Within r²SCAN+rVV10, the etch step *GaCl2 + HCl(g) → *GaCl2-Cl + H (on 1 As), where Cl is shared with Ga (HCl splitting its H-Cl bond; once the site has reacted with 2 HCl) on bare GaAs(110) (1.35 nm² cell) is found to have a newly formed Ga–Cl bond distance in the product state of 2.31 Å.